HSE06 on r2SCAN geometries predicts that C substituting for N at the (111) coherent twin boundary in BN (F-43m) (rotational twin, charge state -1) (remark: not checked against measurements) has a dopant segregation energy at the site closest to the fault plane, taken from the side of the polar fault with the lower dopant energy, negative values meaning segregation is favored of 0.045 eV and a minimum segregation energy over sites near the planar fault, for the side of the polar fault on which the defect has the lower energy, negative if bound to the fault of -0.024 eV.